DFT results

r²SCAN+rVV10 run on α-cristobalite SiO2(101) at a coverage of 4.9 NH2 nm⁻², band of the skeletal bend at N bonded to two C and Hf (mixed with the skeletal bend at Hf bonded to five N; the higher in wavenumber of 2 such; 2 modes per cell) at the reacting site after the step N-H* + Hf(NEtMe)4 → N-Hf(NEtMe)3* + HNEtMe, simulation cell of 1.6 nm² (remark: one of several forms of this termination; the product may have lower forms) finished: share of the named motion in the band = 45 %
r²SCAN+rVV10 run on (001) face of silicon (2×1 structure, rest of the surface covered with H), band of the scissor of SiH2 bonded to Ge and Si (one mode per cell) at the reacting site after the step Si2H6(g) → Si2H5* + H* (at the two atoms of one dimer (bare Si and bare Ge)), simulation cell of 2.4 nm² (remark: the product may have lower forms) finished: share of the named motion in the band = 79 %